First-principles data

Crystal, Space group, Case, Functional, Remark, Result
WSTe, P6₃mc, -, DFT-LDA, -, average volume per atom 20.2 A^3/atom
VWN₂, P3̄m1, -, GGA-PBE, without LO-TO splitting, top zone-centre optical mode 605 1/cm
Ti₃Ag, Pm3̄m, "+2% biaxial strain in the (001) plane, other dimensions held", GGA-PBEsol, -, mean density of states in a window of roughly ±0.2 eV centred on EF 1.922 states/eV per atom; average electron speed at the Fermi level 1.530 10⁵ m/s; spin polarization ratio near the Fermi energy -7.97 %
PdCo₃Si₂, P3̄m1, at 3 GPa, GGA-PBE, -, average volume per atom 11.5 A^3/atom
monoclinic GaAlO3, C2/m, "-3% biaxial strain in the (001) plane, other dimensions held", GGA-PBEsol, -, harmonic mean of the directional hole effective masses 2.352 m0; E_strained − E_unstrained 26.25 meV/atom; avg. in-plane stress (+ = tension) -14.04 GPa
GeSi₇, R3, -1.5% biaxial strain in the (0001) plane, GGA-PBEsol, -, lattice constant a 9.272 Å; lattice parameter c 5.801 Å; ρ 3.106 g/cc; average nearest-neighbour interatomic distance 2.346 Å; shortest bond length from Ge to its first coordination sphere 2.398 Å; distance from germanium to the furthest atom in its first coordination sphere 2.403 Å
Cd₂HgSeTe₂, I4̄m2, -, GGA-PBEsol, -, shear modulus (VRH average) 14.35 GPa; E_VRH 38.91 GPa; C11 69.09 GPa; C12 27.91 GPa; C13 39.01 GPa; C33 54.11 GPa
TiNbS3Te, P3m1, on the lattice of TiReS3Te, GGA-PBE, -, calculated electronic band gap 0.00 eV